{"formula": "NbSe2Cl2", "sg": "P-1", "xc": "HSE06+SOC", "900 K conductivity-to-relaxation-time ratio (undoped) [×10¹⁸ per Ω m s]": 0.00012}
{"formula": "RhSi", "sg": "P21/c", "xc": "r2SCAN+SOC", "remark": "The undoped crystal's own electrons and holes change the coefficient by 10 μV/K or more up to 10²⁰ per cm³ at 300 K, up to 10²¹ at 600 K and up to 10²¹ at 900 K, and the second set's often at heavier doping and lower temperature too. Those values, of which some even have their sign reversed, hang on the overlap, and on giving electrons and holes the same relaxation time. HSE06 gives these bands no gap", "300 K conductivity-to-relaxation-time ratio (undoped) [×10¹⁸ per Ω m s]": 39, "600 K conductivity-to-relaxation-time ratio (undoped) [×10¹⁸ per Ω m s]": 42, "900 K conductivity-to-relaxation-time ratio (undoped) [×10¹⁸ per Ω m s]": 47}